We ran HSE06 on r²SCAN geometries on an O atom (neighbours Zn at 1.97 Å (which has 4 O), In at 2.04 Å (5 O), In at 2.05 Å (3 O); 5.2 Å from the defect) at an O vacancy holding one H (charge 0; as H on metal; the missing O was bonded to 2 Ga and 2 Zn; nearest metals Ga at 1.7 Å, Zn at 2.5 Å, Ga at 2.9 Å, In at 3.3 Å and Zn at 3.5 Å) in reduced-density amorphous InGaZnO4 (ρ = 5.24 g cm⁻³) (remark: a learned potential made the glass; this form is never the stable one in HSE06) and found that its net s spin on the atom (in its PAW sphere) is 0.009 electrons and its net p spin on the atom (in its PAW sphere) is 0.069 electrons.